DFT results

Calculations on SnSO4 [Pnma] with r²SCAN+rVV10 yield a formation energy from the elements of -1.5 eV atom⁻¹. Measurements on it find a formation enthalpy of -887 kJ/mol.

With r2SCAN, we obtain for Gd₂MgHfO₆ [No. 73] a formation energy from the elements of -3.5 eV atom⁻¹.

Calculations on BaPb2Hf2S7 [Cmc21] with r²SCANh yield a formation energy from the elements of -1.6 eV atom⁻¹.

Calculations on Cd₂Ge₂AsP₃ [No. 5] with r2SCAN yield a formation energy from the elements of -0.2 eV atom⁻¹.

With r2SCAN, we obtain for Na₂Sr₄(O₂)₅ [No. 15] a formation energy from the elements of -1.9 eV atom⁻¹.

With r2SCAN, we obtain for LaTi₇N₈ [No. 225] a formation energy from the elements of -1.7 eV atom⁻¹.

Calculations on ZnSn₃O₇ [No. 10] with HSE06 yield a formation energy from the elements of -1.6 eV atom⁻¹.

Calculations on ScSe₃ [No. 162] with rev-vdW-DF2 yield a formation energy from the elements of -0.9 eV atom⁻¹.